Computed values

transition-state theory on rev-vdW-DF2//r²SCAN+rVV10 run on bare W(110) slab, reaction [C7H5O2]* + HfCl4 → Cl* + [C7H5O2]HfCl3* at a full inhibitor layer of benzoic acid (bound by PhCOOH → C7H5O2* + ½ H2; 2.0 per nm²), surface cell area 1.48 nm², p = 10 Pa (remark: not checked against measurements; a higher saddle may lie on the way; from a constrained structure, not a true saddle; the constraint may raise the top; with estimated vibrations) finished: log10[k(250 °C)/s⁻¹] for the adsorbed precursor state reacting = 7.7
transition-state theory on rev-vdW-DF2//r²SCAN+rVV10 run on OH-terminated wz-CoO(0001), 5.7 bridge-bonded OH per nm², a model for cobalt's native oxide, reaction Ru(cymene)(chd) → Ru(cymene)* + chd (Ru(cymene)(chd) = (1,3-cyclohexadiene)(p-cymene)ruthenium), surface cell area 1.40 nm², p = 10 Pa (remark: this method missed its lab check on sticking probabilities; a higher saddle may lie on the way; a lower path may exist; the saddle covers only part of the step; this method nearly closes the oxide's gap; with estimated vibrations) finished: log10[k(250 °C)/s⁻¹] for the adsorbed precursor state reacting = -3.3
transition-state theory on rev-vdW-DF2//r²SCAN+rVV10 run on bare Ru(0001) slab, reaction [C6H5O]* + Hf(NMe2)4 → NMe2* + [C6H5O]Hf(NMe2)3* (Hf(NMe2)4 = tetrakis(dimethylamido)hafnium) at a full inhibitor layer of phenol (bound by phenol → C6H5O* + ½ H2; 2.5 per nm²), less one molecule per cell,, surface cell area 1.57 nm², p = 10 Pa (remark: not checked against measurements; an unconfirmed saddle; with estimated vibrations) finished: log10[k(250 °C)/s⁻¹] for the adsorbed precursor state reacting = 0.8
transition-state theory on ωB97M-V//r²SCAN+rVV10 run on amorphous Si3N4 with surface densities of 4.3 NH2 and 4.3 NH per nm², reaction [C9H21NO3Si]H* + HfCl4 → [C9H21NO3Si]HfCl3* + HCl at a full inhibitor layer of (3-aminopropyl)triethoxysilane (bound by APTES → SiC9H22NO3* + H*; 1.7 per nm²), surface cell area 1.16 nm², p = 10 Pa (remark: not checked against measurements; from a constrained structure, not a true saddle; its edge-sharing tetrahedra may be unusually reactive; one patch of a glass that a learned potential made; the products lie above the transition state; the reference layer relaxed to a lower form; the slab has a lower form; with estimated vibrations) finished: log10[k(250 °C)/s⁻¹] for the adsorbed precursor state reacting = -4.7
transition-state theory on rev-vdW-DF2//r²SCAN+rVV10 run on hydroxyl-covered wurtzite ZnO(0001) (bridging OH coverage 5.6 nm⁻²), reaction Hf(NMe2)4 → Hf(NMe2)3* + NMe2* (Hf(NMe2)4 = tetrakis(dimethylamido)hafnium) at a full inhibitor layer of butanethiol (bound by BuSH + OH* → C4H9S* + H2O; 5.5 per nm²), surface cell area 1.44 nm², p = 10 Pa (remark: not checked against measurements; from a constrained structure, not a true saddle; the polar slab has an unscreened field; with estimated vibrations) finished: log10[k(250 °C)/s⁻¹] for the adsorbed precursor state reacting = -94.0
transition-state theory on ωB97M-V//r²SCAN+rVV10 run on a-Al2O3 (F coverage: 7.2 nm⁻²), reaction F* + HfCl4 → Cl* + HfFCl3, surface cell area 1.11 nm², p = 10 Pa (remark: r2SCAN+rVV10 missed its lab check on sticking probabilities; a higher saddle may lie on the way; a lower path may exist; includes a rearrangement of the surface; one patch of a glass that a learned potential made; other bonds change too; the saddle may be that of another motion; the slab has a lower form) finished: log10[k(250 °C)/s⁻¹] for the adsorbed precursor state reacting = 4.2, base-10 logarithm of the per-site forward rate in s⁻¹ at 250 °C, assuming no reverse reaction = 3.9
transition-state theory on HSE06-D3(BJ)//r²SCAN+rVV10 run on a-TiO2 (4.1 OH nm⁻²) bearing O-Ru(cymene)(chd·H)* from O-H* + Ru(cymene)(chd) → O-Ru(cymene)(chd·H)*, reaction Ru(cymene)(chd·H)* + H2 → RuH(cymene)(chd·H)* + H* (with that H on an atom that held the fragment, and then RuC16H24 leaves to the gas), surface cell area 1.46 nm², p = 10 Pa (remark: not checked against measurements; a lower path may exist; one patch of a glass that a learned potential made) finished: log10[k(250 °C)/s⁻¹] for the adsorbed precursor state reacting = 0.5
transition-state theory on HSE06-D3(BJ)//r²SCAN+rVV10 run on amorphous MoO3 with 4.1 × 10¹⁴ OH/cm² (model of Mo native oxide), reaction O-H* + Ru(EtCp)(NC4H4) → O-Ru(EtCp)* + pyrrole (Ru(EtCp)(NC4H4) = (ethylcyclopentadienyl)(pyrrolyl)ruthenium), surface cell area 1.46 nm², p = 10 Pa (remark: r2SCAN+rVV10 missed its lab check on sticking probabilities; an upper limit; from a constrained structure, not a true saddle; one patch of a glass that a learned potential made; with estimated vibrations) finished: log10[k(250 °C)/s⁻¹] for the adsorbed precursor state reacting = 2.8, base-10 logarithm of the reactive sticking coefficient, 250 °C = -3.5
transition-state theory on rev-vdW-DF2//r²SCAN+rVV10 run on bare Cu(111) slab, reaction Ru(tmm)(CO)3 → Ru(tmm)(CO)2* + CO* (Ru(tmm)(CO)3 = tricarbonyl(trimethylenemethane)ruthenium) at a full inhibitor layer of butylamine (bound by BuNH2 → C4H10N* + ½ H2; 6.1 per nm²), less one molecule per cell,, surface cell area 1.48 nm², p = 10 Pa (remark: not checked against measurements; an unconfirmed saddle; with estimated vibrations) finished: log10[k(250 °C)/s⁻¹] for the adsorbed precursor state reacting = -16.7, log10(k_rev/s⁻¹) at 250 °C = 11.4, base-10 logarithm of the per-site forward rate in s⁻¹ at 250 °C, assuming no reverse reaction = -27.0
transition-state theory on ωB97M-V//r²SCAN+rVV10 run on dried amorphous SiO2, with strained, exposed Si and 1.4 free OH per nm², reaction O-[C3H9Si]* + HfCl4 → O-HfCl3* + [C3H9Si]Cl at a full inhibitor layer of (dimethylamino)trimethylsilane (bound by SiMe3(NMe2) → SiC3H9* + C2H6N*; 0.7 per nm²), 1.45 nm² cell, gas at 10 Pa (remark: not checked against measurements; one patch of a glass that a learned potential made; the slab has a lower form; with estimated vibrations) finished: log10[k(250 °C)/s⁻¹] for the adsorbed precursor state reacting = -7.7
transition-state theory on optB88-vdW//r²SCAN+rVV10 run on clean (111) face of CoSi2 exposing a Si-Co-Si triple layer, reaction Hf(NMe2)4 → C8H23HfN4* + H* (by C-H scission; Hf(NMe2)4 = tetrakis(dimethylamido)hafnium) at a full inhibitor layer of aniline (bound by aniline → C6H6N* + H*; 3.6 per nm²), surface cell area 1.10 nm², p = 10 Pa (remark: not checked against measurements; from a constrained structure, not a true saddle; with estimated vibrations) finished: log10[k(250 °C)/s⁻¹] for the adsorbed precursor state reacting = -31.9
transition-state theory on optB88-vdW//r²SCAN+rVV10 run on Cu2O(100) with 5.6 bridging OH per nm² (a model of copper's native oxide), reaction O-H* + Ru(EtCp)(dmpd) → O-Ru(dmpd)* + EtCpH (Ru(EtCp)(dmpd) = (2,4-dimethylpentadienyl)(ethylcyclopentadienyl)ruthenium), 1.43 nm² cell, gas at 10 Pa (remark: r2SCAN+rVV10 missed its lab check on sticking probabilities; a higher saddle may lie on the way; crowded by its periodic images) finished: log10[k(250 °C)/s⁻¹] for the adsorbed precursor state reacting = -4.3
transition-state theory on rev-vdW-DF2//r²SCAN+rVV10 run on bare TiN(100), reaction Ru(EtCp)(NC4H4) → C11H12NRu* + H* (by C-H scission, with the H going to the surface's N; Ru(EtCp)(NC4H4) = (ethylcyclopentadienyl)(pyrrolyl)ruthenium), 1.16 nm² cell, gas at 10 Pa (remark: this method missed its lab check on sticking probabilities; a lower, reacted state exists; crowded by its periodic images; with estimated vibrations) finished: log10[k(250 °C)/s⁻¹] for the adsorbed precursor state reacting = 4.8
transition-state theory on HSE06-D3(BJ)//r²SCAN+rVV10 run on NH2/H-terminated Si(100)-(2×1) (one of each per dimer, all NH2 on the same side of the dimer row), reaction N-H* + Ru(dmbd)(CO)3 → N-Ru(CO)3(dmbd·H)* (Ru(dmbd)(CO)3 = tricarbonyl(2,3-dimethylbutadiene)ruthenium), surface cell area 1.18 nm², p = 10 Pa (remark: r2SCAN+rVV10 missed its lab check on sticking probabilities; a lower path may exist; with estimated vibrations) finished: log10[k(250 °C)/s⁻¹] for the adsorbed precursor state reacting = -3.0
transition-state theory on optB88-vdW//r²SCAN+rVV10 run on amorphous HfO2 with 6.7 OH per nm², reaction SiMe2(C2H4CF3)(NMe2) → SiMe2(C2H4CF3)* + NMe2* (SiMe2(C2H4CF3)(NMe2) = (dimethylamino)dimethyl(3,3,3-trifluoropropyl)silane), 1.19 nm² cell, gas at 10 Pa (remark: r2SCAN+rVV10 missed its lab check on sticking probabilities; one patch of a glass that a learned potential made; other bonds change too; the saddle covers only part of the step; with estimated vibrations) finished: log10[k(250 °C)/s⁻¹] for the adsorbed precursor state reacting = 3.2
transition-state theory on rev-vdW-DF2//r²SCAN+rVV10 run on bare Pnma-NiSi(010) (b < a, c), reaction Hf(NMe2)4 → Hf(NMe2)3* + NMe2* (Hf(NMe2)4 = tetrakis(dimethylamido)hafnium) at a full inhibitor layer of aniline (bound by aniline → C6H6N* + H*; 2.7 per nm²), less one molecule per cell,, surface cell area 1.13 nm², p = 10 Pa (remark: not checked against measurements; an unconfirmed saddle; the slab has a lower form; with estimated vibrations) finished: log10[k(250 °C)/s⁻¹] for the adsorbed precursor state reacting = 0.0
transition-state theory on optB88-vdW//r²SCAN+rVV10 run on Mo(110), with half a layer of O in threefold hollows (2×1), reaction [C4H9S]* + Ru(tmm)(CO)3 → [C4H9S]Ru(tmm)(CO)2* + CO (Ru(tmm)(CO)3 = tricarbonyl(trimethylenemethane)ruthenium) at a full inhibitor layer of butanethiol (bound by BuSH → C4H9S* + ½ H2; 5.0 per nm²), 1.82 nm² cell, gas at 10 Pa (remark: not checked against measurements; from a constrained structure, not a true saddle; with estimated vibrations) finished: log10[k(250 °C)/s⁻¹] for the adsorbed precursor state reacting = -17.9
transition-state theory on optB88-vdW//r²SCAN+rVV10 run on disordered RuO2 layer on Ru(0001), with 3.8 OH per nm² (a model of ruthenium's native oxide), reaction Ti(NMe2)4 → Ti(NMe2)3* + NMe2* (Ti(NMe2)4 = tetrakis(dimethylamido)titanium), 1.57 nm² cell, gas at 10 Pa (remark: r2SCAN+rVV10 missed its lab check on sticking probabilities; includes a change of the surface's moments; includes a rearrangement of the surface; its electronic state is in doubt; one patch of a glass that a learned potential made; other bonds change too; with estimated vibrations) finished: log10[k(250 °C)/s⁻¹] for the adsorbed precursor state reacting = -1.9
transition-state theory on optB88-vdW//r²SCAN+rVV10 run on bare Rh(111) slab, reaction Hf(NMe2)4 → Hf(NMe2)3* + NMe2* (Hf(NMe2)4 = tetrakis(dimethylamido)hafnium), surface cell area 0.99 nm², p = 10 Pa (remark: r2SCAN+rVV10 missed its lab check on sticking probabilities; crowded by its periodic images; its electronic state is in doubt; r2SCAN+rVV10's magnetism here may be an artefact; with estimated vibrations) finished: log10[k(250 °C)/s⁻¹] for the adsorbed precursor state reacting = 5.9
transition-state theory on HSE06-D3(BJ)//r²SCAN+rVV10 run on Si0.5Ge0.5(100)-(2×1), with one H on each dimer atom, reaction Si-H* + Si3H8 → Si-SiH(SiH3)2* + H2, 1.22 nm² cell, gas at 10 Pa (remark: r2SCAN+rVV10 missed its lab check on sticking probabilities; one random arrangement of the alloy; with estimated vibrations) finished: log10[k(250 °C)/s⁻¹] for the adsorbed precursor state reacting = -7.1
transition-state theory on rev-vdW-DF2//r²SCAN+rVV10 run on hydroxylated hexagonal La2O3(0001), with 10.0 OH per nm², reaction O-H* + RuO4 → O-RuO3(OH)*, 1.20 nm² cell, gas at 10 Pa (remark: this method missed its lab check on sticking probabilities; an electron probably moves on adsorption; its electronic state is in doubt; the slab has a lower form; the surface has many forms, and lower ones may exist; with estimated vibrations) finished: log10[k(250 °C)/s⁻¹] for the adsorbed precursor state reacting = 7.8
transition-state theory on HSE06-D3(BJ)//r²SCAN+rVV10 run on 4H-SiC(0001) slab with every top-layer silicon atom terminated by one OH group, reaction O-H* + Ru(PhEt)(Et-chd) → O-Ru(Et-chd)(PhEt·H)* (Ru(PhEt)(Et-chd) = (1-ethyl-1,4-cyclohexadiene)(ethylbenzene)ruthenium), surface cell area 0.98 nm², p = 10 Pa (remark: r2SCAN+rVV10 missed its lab check on sticking probabilities; a lower path may exist; crowded by its periodic images; on the hexagonally stacked one of this polytype's two terraces; with estimated vibrations) finished: log10[k(250 °C)/s⁻¹] for the adsorbed precursor state reacting = -10.4